DFT-HSE06 predicts that Mg on Hf's site next to Y on Hf's site in monoclinic HfO2 (space group P21/c) has a binding energy (Fermi energy at mid-gap, energy released on pairing) of -0.31 eV, a binding energy (Fermi energy at the conduction band edge, energy released on pairing) of -0.31 eV and a binding energy (neutral pair from neutral constituents, energy released on pairing) of 0.81 eV.